DFT results

| Compound | Symmetry | System | Method | Remark | Result |
|---|---|---|---|---|---|
| HfO2 | Pca21 | Ce_Hf center | DD-RSH-CAM | not checked against measurements | ZPL for capture of a valence-band hole (initial charge state -1) 4.32 eV; structural relaxation energy after a defect of charge -1 captures a hole 1.14 eV; average phonon energy for hole capture in charge state -1 76 meV; lower limit of the Huang-Rhys parameter for hole capture at q = -1 15.1; classical activation barrier to radiationless hole capture at a centre of charge -1 2.20 eV; luminescence band maximum for radiative capture of a hole by the defect with charge -1 3.17 eV |
| 2H-WSe2 | P63/mmc | interstitial N | DFT-HSE06 | a lower state may be missing; this method missed its lab check on levels | zero-phonon line for electron capture in charge state 0 0.81 eV; lattice relaxation energy for electron capture by the 0 charge state 0.10 eV; mean phonon energy of the q → q − 1 electron-capture transition with q = 0 30 meV; Huang–Rhys factor (lower bound) for electron capture in the 0 charge state 3.1; classical barrier for electron capture by multiphonon emission at a center of charge 0 1.34 eV; peak photon energy emitted if electron capture by the 0 charge state is radiative 0.71 eV |
| Al3YN4 | Cm | Ti_Y center, an ordered alloy | r²SCAN with HSE06 band edges + a polaron self-interaction correction | this method missed its lab check on levels | ZPL for capture of a valence-band hole (initial charge state 0) 2.96 eV; structural relaxation energy after a defect of charge 0 captures a hole 0.65 eV; average phonon energy for hole capture in charge state 0 86 meV; lower limit of the Huang-Rhys parameter for hole capture at q = 0 7.5; classical activation barrier to radiationless hole capture at a centre of charge 0 2.08 eV; emission bandwidth at 300 K for hole capture by a center of charge 0 0.57 eV |
| wurtzite CdSe | P63mc | interstitial Al | r²SCAN+rVV10 with HSE06 band edges | a lower state may be missing; the guest may have taken a host atom's site | ZPL for capture of a valence-band hole (initial charge state +1) 0.83 eV; structural relaxation energy after a defect of charge +1 captures a hole 1.08 eV |
| cubic SrTiO3 | Pm-3m | interstitial Cr | DFT-HSE06 | a lower state may be missing; a charge may not be stable; this method missed its lab check on levels | zero-phonon line for electron capture in charge state +3 1.70 eV; lattice relaxation energy for electron capture by the +3 charge state 2.28 eV; mean phonon energy of the q → q − 1 electron-capture transition with q = +3 45 meV; Huang–Rhys factor (lower bound) for electron capture in the +3 charge state 51.1; classical barrier for electron capture by multiphonon emission at a center of charge +3 0.04 eV |
| cristobalite-like GeSe2 | I-42d | C on Se's site | DD-RSH-CAM | - | ZPL for capture of a valence-band hole (initial charge state -2) 1.88 eV; structural relaxation energy after a defect of charge -2 captures a hole 0.43 eV; average phonon energy for hole capture in charge state -2 29 meV; lower limit of the Huang-Rhys parameter for hole capture at q = -2 15.1; classical activation barrier to radiationless hole capture at a centre of charge -2 1.21 eV; luminescence band maximum for radiative capture of a hole by the defect with charge -2 1.45 eV |
| h-BN | P63/mmc | Na on B's site | DFT-HSE06 | a charge may not be stable | zero-phonon line for electron capture in charge state 0 2.85 eV; lattice relaxation energy for electron capture by the 0 charge state 0.67 eV; mean phonon energy of the q → q − 1 electron-capture transition with q = 0 106 meV; classical barrier for electron capture by multiphonon emission at a center of charge 0 1.76 eV; peak photon energy emitted if electron capture by the 0 charge state is radiative 2.18 eV; emission bandwidth at 300 K for electron capture by a center of charge 0 0.64 eV |
| zinc-blende AlAs | F-43m | interstitial N | DD-RSH-CAM | a lower state may be missing; this method missed its lab check on levels | ZPL for capture of a valence-band hole (initial charge state -1) 1.30 eV; structural relaxation energy after a defect of charge -1 captures a hole 0.52 eV; average phonon energy for hole capture in charge state -1 40 meV; lower limit of the Huang-Rhys parameter for hole capture at q = -1 13.1; classical activation barrier to radiationless hole capture at a centre of charge -1 0.29 eV; luminescence band maximum for radiative capture of a hole by the defect with charge -1 0.78 eV |
| wurtzite ZnO | P63mc | interstitial Ar | DD-RSH-CAM | a lower state may be missing; the carriers may be the host's own; this method missed its lab check on levels | zero-phonon line for electron capture in charge state +1 2.21 eV; lattice relaxation energy for electron capture by the +1 charge state 1.25 eV; mean phonon energy of the q → q − 1 electron-capture transition with q = +1 54 meV; Huang–Rhys factor (lower bound) for electron capture in the +1 charge state 23.0; classical barrier for electron capture by multiphonon emission at a center of charge +1 0.18 eV; peak photon energy emitted if electron capture by the +1 charge state is radiative 0.96 eV |
| 2H-WS2 | - | Ru_W center | r²SCAN+rVV10 with HSE06 band edges | - | zero-phonon line for electron capture in charge state +1 1.08 eV; lattice relaxation energy for electron capture by the +1 charge state 0.17 eV; mean phonon energy of the q → q − 1 electron-capture transition with q = +1 21 meV; Huang–Rhys factor (lower bound) for electron capture in the +1 charge state 7.8; classical barrier for electron capture by multiphonon emission at a center of charge +1 1.26 eV; emission bandwidth at 300 K for electron capture by a center of charge +1 0.22 eV |
| Si-I | - | Fe_Si center | DD-RSH-CAM | this method missed its lab check on levels | ZPL for capture of a valence-band hole (initial charge state -1) 0.67 eV; structural relaxation energy after a defect of charge -1 captures a hole 0.10 eV; average phonon energy for hole capture in charge state -1 46 meV; lower limit of the Huang-Rhys parameter for hole capture at q = -1 2.2; classical activation barrier to radiationless hole capture at a centre of charge -1 0.80 eV; luminescence band maximum for radiative capture of a hole by the defect with charge -1 0.57 eV |
| Zn2SnO4 | P4122 | Au on Zn's site, on the 4c site with 4 O neighbours at a mean 1.99 Å | DD-RSH-CAM | this method missed its lab check on levels | ZPL for capture of a valence-band hole (initial charge state -1) 3.00 eV; structural relaxation energy after a defect of charge -1 captures a hole 0.86 eV; average phonon energy for hole capture in charge state -1 61 meV; lower limit of the Huang-Rhys parameter for hole capture at q = -1 14.0; classical activation barrier to radiationless hole capture at a centre of charge -1 1.33 eV; luminescence band maximum for radiative capture of a hole by the defect with charge -1 2.14 eV |
| hexagonal La2O3 | P-3m1 | Pd_i center | r²SCAN with HSE06 band edges | a lower state may be missing | ZPL for capture of a valence-band hole (initial charge state 0) 2.67 eV; structural relaxation energy after a defect of charge 0 captures a hole 1.59 eV; emission bandwidth at 300 K for hole capture by a center of charge 0 0.70 eV |
| monoclinic ZrO2 | - | Pd_i center | r²SCAN with HSE06 band edges | a lower state may be missing | ZPL for capture of a valence-band hole (initial charge state 0) 2.98 eV; structural relaxation energy after a defect of charge 0 captures a hole 1.38 eV; average phonon energy for hole capture in charge state 0 40 meV; classical activation barrier to radiationless hole capture at a centre of charge 0 0.47 eV; emission bandwidth at 300 K for hole capture by a center of charge 0 0.69 eV |
| rutile MgF2 | - | Sb_Mg center | DFT-HSE06 | - | ZPL for capture of a valence-band hole (initial charge state 0) 6.74 eV; structural relaxation energy after a defect of charge 0 captures a hole 1.91 eV; average phonon energy for hole capture in charge state 0 51 meV; lower limit of the Huang-Rhys parameter for hole capture at q = 0 37.4; classical activation barrier to radiationless hole capture at a centre of charge 0 3.04 eV; luminescence band maximum for radiative capture of a hole by the defect with charge 0 4.82 eV |
| zinc-blende BP | F-43m | interstitial Ni | DFT-HSE06 | a lower state may be missing; this method missed its lab check on levels | zero-phonon line for electron capture in charge state +1 1.72 eV; lattice relaxation energy for electron capture by the +1 charge state 0.08 eV; peak photon energy emitted if electron capture by the +1 charge state is radiative 1.65 eV; emission bandwidth at 300 K for electron capture by a center of charge +1 0.15 eV |
| antiferroelectric ZrPbO3 | - | Be_Pb center, on the 4g site with 4 O neighbours at a mean 2.50 Å | r²SCAN with HSE06 band edges | a lower state may be missing; may be too deep | ZPL for capture of a valence-band hole (initial charge state -2) 3.27 eV; structural relaxation energy after a defect of charge -2 captures a hole 0.71 eV; average phonon energy for hole capture in charge state -2 43 meV; lower limit of the Huang-Rhys parameter for hole capture at q = -2 16.7; classical activation barrier to radiationless hole capture at a centre of charge -2 2.30 eV; emission bandwidth at 300 K for hole capture by a center of charge -2 0.50 eV |
| paratellurite (TeO2) | - | W_Te center | r²SCAN with HSE06 band edges | - | ZPL for capture of a valence-band hole (initial charge state +1) 2.14 eV; structural relaxation energy after a defect of charge +1 captures a hole 1.40 eV; emission bandwidth at 300 K for hole capture by a center of charge +1 0.67 eV |
| GaAl7N8 | Cm | Ru on Ga's site, an ordered alloy | DD-RSH-CAM | - | ZPL for capture of a valence-band hole (initial charge state 0) 3.20 eV; structural relaxation energy after a defect of charge 0 captures a hole 0.77 eV; average phonon energy for hole capture in charge state 0 83 meV; lower limit of the Huang-Rhys parameter for hole capture at q = 0 9.3; classical activation barrier to radiationless hole capture at a centre of charge 0 1.91 eV; luminescence band maximum for radiative capture of a hole by the defect with charge 0 2.43 eV |
| anatase TiO2 | I41/amd | P on Ti's site | DD-RSH-CAM | this method missed its lab check on levels | ZPL for capture of a valence-band hole (initial charge state 0) 4.26 eV; structural relaxation energy after a defect of charge 0 captures a hole 0.91 eV; average phonon energy for hole capture in charge state 0 89 meV; lower limit of the Huang-Rhys parameter for hole capture at q = 0 10.3; classical activation barrier to radiationless hole capture at a centre of charge 0 3.07 eV; luminescence band maximum for radiative capture of a hole by the defect with charge 0 3.34 eV |
| zinc blende InP | F-43m | Rh_In center | DD-RSH-CAM | a charge may not be stable | zero-phonon line for electron capture in charge state +1 0.84 eV |
| Al7InN8 | Cm | Ta_In center, an ordered alloy | DD-RSH-CAM | - | ZPL for capture of a valence-band hole (initial charge state +1) 3.88 eV; structural relaxation energy after a defect of charge +1 captures a hole 0.75 eV; average phonon energy for hole capture in charge state +1 91 meV; lower limit of the Huang-Rhys parameter for hole capture at q = +1 8.3; classical activation barrier to radiationless hole capture at a centre of charge +1 3.23 eV; luminescence band maximum for radiative capture of a hole by the defect with charge +1 3.12 eV |
| ferroelectric LiTaO3 | R3c | interstitial Mg | DD-RSH-CAM | a lower state may be missing; the guest may have taken a host atom's site; this method missed its lab check on levels | ZPL for capture of a valence-band hole (initial charge state +1) 5.97 eV; structural relaxation energy after a defect of charge +1 captures a hole 0.92 eV; average phonon energy for hole capture in charge state +1 95 meV; lower limit of the Huang-Rhys parameter for hole capture at q = +1 9.7; classical activation barrier to radiationless hole capture at a centre of charge +1 6.95 eV; luminescence band maximum for radiative capture of a hole by the defect with charge +1 5.05 eV |
| alpha-GeSe | - | Ti_Ge center | DD-RSH-CAM | this method missed its lab check on levels | zero-phonon line for electron capture in charge state +1 0.82 eV |
| ferroelectric NbLiO3 | - | W_i center | r²SCAN with HSE06 band edges | a lower state may be missing; an unsure finite-size correction; the guest may have taken a host atom's site | ZPL for capture of a valence-band hole (initial charge state +5) 3.23 eV; structural relaxation energy after a defect of charge +5 captures a hole 1.10 eV; average phonon energy for hole capture in charge state +5 80 meV; lower limit of the Huang-Rhys parameter for hole capture at q = +5 13.8; classical activation barrier to radiationless hole capture at a centre of charge +5 1.03 eV; emission bandwidth at 300 K for hole capture by a center of charge +5 0.73 eV |
| GeSi3 | P-4m2 | Y on Si's site, an ordered alloy, on the 2g site with 2 Si + 2 Ge neighbours at a mean 2.38 Å | DD-RSH-CAM | a charge may not be stable; this method missed its lab check on levels | zero-phonon line for electron capture in charge state 0 0.64 eV |
| ceria (CeO2) | Fm-3m | As on Ce's site | DD-RSH-CAM | this method missed its lab check on levels | ZPL for capture of a valence-band hole (initial charge state 0) 3.41 eV; structural relaxation energy after a defect of charge 0 captures a hole 1.04 eV; average phonon energy for hole capture in charge state 0 65 meV; lower limit of the Huang-Rhys parameter for hole capture at q = 0 16.0; classical activation barrier to radiationless hole capture at a centre of charge 0 1.34 eV; luminescence band maximum for radiative capture of a hole by the defect with charge 0 2.36 eV |
| diamond (C) | - | Ga_C center | r²SCAN with HSE06 band edges | this method missed its lab check on levels | zero-phonon line for electron capture in charge state 0 3.98 eV; lattice relaxation energy for electron capture by the 0 charge state 0.17 eV; mean phonon energy of the q → q − 1 electron-capture transition with q = 0 140 meV; Huang–Rhys factor (lower bound) for electron capture in the 0 charge state 1.2; classical barrier for electron capture by multiphonon emission at a center of charge 0 21.87 eV; emission bandwidth at 300 K for electron capture by a center of charge 0 0.36 eV |
| alpha-Ga2O3 | R-3c | interstitial W | DFT-HSE06 | a lower state may be missing; an unsure finite-size correction; this method missed its lab check on levels | zero-phonon line for electron capture in charge state +6 2.53 eV; lattice relaxation energy for electron capture by the +6 charge state 0.98 eV; mean phonon energy of the q → q − 1 electron-capture transition with q = +6 90 meV; Huang–Rhys factor (lower bound) for electron capture in the +6 charge state 10.9; classical barrier for electron capture by multiphonon emission at a center of charge +6 0.61 eV; peak photon energy emitted if electron capture by the +6 charge state is radiative 1.55 eV |
| cassiterite (SnO2) | - | Pd_i center | r²SCAN with HSE06 band edges | a lower state may be missing; an unsure finite-size correction | zero-phonon line for electron capture in charge state +3 1.44 eV; lattice relaxation energy for electron capture by the +3 charge state 1.13 eV; mean phonon energy of the q → q − 1 electron-capture transition with q = +3 47 meV; Huang–Rhys factor (lower bound) for electron capture in the +3 charge state 23.8; classical barrier for electron capture by multiphonon emission at a center of charge +3 0.02 eV |
| rhombohedral YOF | R-3m | B on O's site | r²SCAN with HSE06 band edges | - | ZPL for capture of a valence-band hole (initial charge state +1) 4.08 eV; structural relaxation energy after a defect of charge +1 captures a hole 1.33 eV; average phonon energy for hole capture in charge state +1 80 meV; classical activation barrier to radiationless hole capture at a centre of charge +1 1.41 eV; emission bandwidth at 300 K for hole capture by a center of charge +1 0.80 eV |
| 4H-SiC | - | Re_C center, on the 2a site with 4 Si neighbours at a mean 1.89 Å | DD-RSH-CAM | - | ZPL for capture of a valence-band hole (initial charge state 0) 1.93 eV; structural relaxation energy after a defect of charge 0 captures a hole 0.42 eV; average phonon energy for hole capture in charge state 0 68 meV; lower limit of the Huang-Rhys parameter for hole capture at q = 0 6.1; classical activation barrier to radiationless hole capture at a centre of charge 0 1.37 eV; luminescence band maximum for radiative capture of a hole by the defect with charge 0 1.51 eV |